Computed values

1. triclinic FeGeF6 (No. 2): r²SCAN+U number of electrons in occupied 2p states per F atom 5.6, normalized first moment of the occupied F 2p projected density of states about the VBM -5.36 eV
2. monoclinic Tc2MnTlO8 (No. 12): r2SCAN V/N 17.1 Å3/atom
3. monoclinic ScAgBaS3 (No. 11): r2SCAN nearest-neighbour Ag–S distance 2.49 Å, nearest-neighbour Sc–S distance 2.56 Å, nearest-neighbour Ba–S distance 3.14 Å
4. monoclinic Y4LaSe5 (No. 12): r2SCAN ⟨q_Bader⟩(La) 1.41 e, ⟨q_Bader⟩(Y) 1.71 e, ⟨q_Bader⟩(Se) -1.65 e
5. Sc2TiTe4 (C2/m): r²SCAN+rVV10 single-crystal elastic constant C44 26.0 GPa, single-crystal elastic constant C55 25.7 GPa, single-crystal elastic constant C66 42.2 GPa, single-crystal elastic constant C15 -4.4 GPa, single-crystal elastic constant C25 1.1 GPa, single-crystal elastic constant C35 5.1 GPa
6. Cs3PdH5 (P4/mbm): r2SCAN B0 14 GPa
7. W5O11(PO4)2 (P21): r²SCAN+U theoretical band gap 0.00 eV
8. Zr2Te3 (C2/m): r²SCAN+rVV10 free-carrier plasma energy without interband screening 1.49 eV, minimum unscreened plasma energy over polarizations 1.09 eV, lowest plasmon frequency 17.87 eV, αs (opaque sample) 57 %, visible transmittance T_vis at a film thickness of 10 nm 40 %, spectral width of the hyperbolic regime 0.00 eV
9. tetragonal SnKCsF4 (No. 107): r²SCAN+rVV10 K quadrupolar coupling magnitude 3.92 MHz, maximum potassium nuclear quadrupole resonance (NQR) frequency 1.96 MHz, Sn-site Vzz -23.2 ×10²¹ V/m², Sn-site field-gradient asymmetry parameter 0.00
10. rhombohedral PuCu2RbBr6 (No. 148): r²SCAN+rVV10 electron DOS mass mde 15 mₑ, NC (300 K) 1.4e+21 cm^-3, ΔE to next CB (same spin) 0.02 eV, density-of-states mass md* for holes 16 mₑ, valence band effective density of states Nv at 300 K 1.6e+21 cm^-3, energy offset ΔE to the next same-spin valence band 0.06 eV
11. orthorhombic NH4CH2NS2 (No. 29): r²SCAN+rVV10 hull distance 28 meV per atom, cohesive energy (E_coh) 3.68 eV/atom, mass density 1.55 g cm⁻³
12. hexagonal CuNa2Cs3As2 (No. 194): r²SCAN+rVV10 shifted to the HSE06 gap theoretical absorption onset energy minus bandgap 0.61 eV, direct optical absorption onset E_onset at 10 μm⁻¹ 1.97 eV, direct-transition absorption coefficient α(589 nm) 19 per μm, ideal PCE at 0.5 μm absorber thickness (direct transitions only) 19.5 %